Computed values

1. SiMe4 adsorbed on α-cristobalite SiO2(101) with 4.9 Si-CH3 per nm², adsorbed as the whole molecule, 0.61 per square nanometre: r2SCAN+rVV10 deformation energy of the surface 0.02 eV, molecular deformation energy on adsorption 0.01 eV, E_int between the deformed adsorbate and surface -0.33 eV, nonlocal vdW term of the adsorption energy -0.25 eV
2. gaseous Se(NMe2)(OH), name: (dimethylamido)(hydroxo)selenium: binary-encounter-Bethe (BEB) theory on Hartree-Fock orbitals with an ωB97M-V threshold (remark: not checked against measurements) total electron-impact ionization cross section at 70 eV 13.0 Å², total electron-impact ionization cross section at 100 eV 12.7 Å², total electron-impact ionization cross section at 200 eV 10.2 Å², total electron-impact ionization cross section at 500 eV 6.00 Å², total electron-impact ionization cross section at 1000 eV 3.65 Å²